A 2D slab of MgIn₂Se₄ (R3̄m, No. 166) (1-layer slab) was studied in PBE+D3(BJ), where its E_vac − E_VBM equals 5.30 eV.
A sheet of Hg3AsSe4I (P63mc) (2 layers) was studied in revPBE+D3 (remark: doubtful), where its E_vac − E_VBM equals 5.07 eV.
A (110)-oriented film of PbSe (slab thickness of about 9 Å) was studied in LAK, where its E_vac − E_VBM equals 4.91 eV.
Within DFT (LDA), a 2D slab of BiTeI (P3m1, No. 156) (3-layer-thick film) (remark: doubtful) is found to have an E_vac − E_VBM of 5.95 eV.